Simulation summary

Ag2ZnSiS4 in Pc, Se substituting for S (site 2 of 4), 1 in 16 / r²SCAN+D3(BJ) / substitution energy 0.46 eV
W2Ta2S7Te in P3m1, vanadium atom occupying a W lattice site (next to 3 S and 3 Te), 1 of 8 replaced / r²SCAN+D3(BJ) (remark: doubtful: the cells may differ in a second way, such as a distortion that only some of them made, so their differences needn't come from the stated change) / substitution energy -0.47 eV
TiMoCoAl in F-43m, Fe substituting for Mo, 1 in 8 / DFT-r2SCAN / substitution energy -0.41 eV
Nb2CN in P63/mmc, Cl atom occupying a C lattice site (Cl_C), 1 of 8 replaced / PET-OMAD-S (machine-learned potential) / substitution energy 0.67 eV
MoAl5 in R-3c, Hg substituting for Al (next to 9 Al and 3 Mo), 1 in 40 / r²SCAN+SOC (remark: doubtful: it includes the strain energy of another functional's geometry) / substitution energy 1.17 eV
A15 AuNb3, Ca atom occupying a Nb lattice site (Ca_Nb), 1 of 24 replaced / PET-MAD-S 1.6 (machine-learned potential) / substitution energy 1.05 eV
In4As3Sb in P1, Sn substituting for Sb, 1 in 4 / DFT-r2SCAN / substitution energy 1.06 eV
Zn2Cd2SSe3 in Amm2, Hg atom occupying a Cd lattice site (Hg_Cd), 1 of 8 replaced / DFT-PBEsol / substitution energy 0.78 eV
A15 SnMo3, Al atom occupying a Sn lattice site (Al_Sn), 1 of 8 replaced / r²SCAN+rVV10+SOC (remark: doubtful: it includes the strain energy of another functional's geometry) / substitution energy -1.17 eV
SnTiZr2S8 in P2/m, As atom occupying a S lattice site (As_S) (site 2 of 4), 1 of 16 replaced / r²SCAN-L (remark: doubtful: it includes the strain energy of another functional's geometry) / substitution energy 2.76 eV
CrNbP in P31m, Cl atom occupying a P lattice site (Cl_P) (next to 6 Cr and 3 Nb), 1 of 9 replaced / PET-OMat-S (machine-learned potential) / substitution energy 3.80 eV
Ga3CuHf3 in C2/m, Zr atom occupying a Hf lattice site (Zr_Hf) (9-fold site), 1 of 18 replaced / r²SCAN+SOC (remark: doubtful: it includes the strain energy of another functional's geometry) / substitution energy -0.25 eV
HfCuNS in R-3m, I atom occupying a S lattice site (I_S), 1 of 8 replaced / r²SCAN+rVV10 / substitution energy 2.25 eV
SrN6 in Fddd, O substituting for N (3-fold site), 1 in 36 / SCAN+rVV10 (remark: doubtful: it includes the strain energy of another functional's geometry) / substitution energy -0.61 eV
NiCo3Si8 in P4/mmm, As atom occupying a Si lattice site (As_Si) (next to 2 Co and 2 Ni), 1 of 32 replaced / r²SCAN+SOC (remark: doubtful: it includes the strain energy of another functional's geometry) / substitution energy 0.93 eV
CoFe2Ge in F-43m, Zr atom occupying a Co lattice site (Zr_Co), 1 of 8 replaced / r²SCAN+rVV10 / substitution energy 0.84 eV
SnCu2LaSb in Cmme, Zn atom occupying a Cu lattice site (Zn_Cu) (5-fold site), 1 of 12 replaced / DFT-HSE06 / substitution energy 0.68 eV
cubic antiperovskite Ca3GeO, Na atom occupying a Ca lattice site (Na_Ca), 1 of 24 replaced / DFT-r2SCAN (remark: doubtful: a reported test of magnetic order or of stability may not show what is said of it) / substitution energy 0.84 eV
InLa2MgN in P4/mmm, Cd atom occupying a Mg lattice site (Cd_Mg), 1 of 6 replaced / DFT-r2SCAN / substitution energy 0.54 eV
Al7Ag5 in P2/m, Si atom occupying an Al lattice site (Si_Al) (next to 7 Ag and 5 Al), 1 of 14 replaced / SevenNet-l3i5 (machine-learned potential) / substitution energy 0.72 eV
AlGa3Cu4Sc2 in P-4m2, Ge atom occupying an Al lattice site (Ge_Al), 1 of 4 replaced / DFT-PBEsol / substitution energy 0.07 eV
Ti4HfTe10 in P-3m1, Se atom occupying a Te lattice site (Se_Te) (site 5 of 5), 1 of 30 replaced / r²SCAN+rVV10 / substitution energy -0.62 eV
Al2BeSiN4 in I-42m, Ga atom occupying an Al lattice site (Ga_Al), 1 of 16 replaced / DFT-HSE06 (remark: doubtful: it includes the strain energy of another functional's geometry) / substitution energy 1.94 eV
Pt9Ti2Ge in P4/mmm, Cu atom occupying a Pt lattice site (Cu_Pt) (site 1 of 4), 1 of 18 replaced / DFT-r2SCAN / substitution energy 0.25 eV